First-principles data

## delafossite YCuO$_{2}$ [R-3m], Rh substituting for Cu, 25% Rh doping
PBEsol results
total magnetic moment per cell: 1.989 Bohr magnetons

## BaMg$_{2}$MnSe$_{4}$ [Cmcm], neutral Kr interstitial, 32 atoms per supercell
rMS-RPBEl results
total magnetic moment per cell: 0.001 Bohr magnetons
maximum site-projected spin moment: 4.281 Bohr magnetons

## trirutile nickel tantalate, Si substituting for Ni, 1 of 4 replaced
SOGGA results
total magnetic moment per cell: 3.999 Bohr magnetons
maximum site-projected spin moment: 1.302 Bohr magnetons

## TiS$_{3}$ (titanium trisulphide) [P2$_{1}$/m], Co substituting for Ti, 25% Co doping
BEEF-vdW results
total magnetic moment per cell: 1 Bohr magnetons
maximum site-projected spin moment: 0.593 Bohr magnetons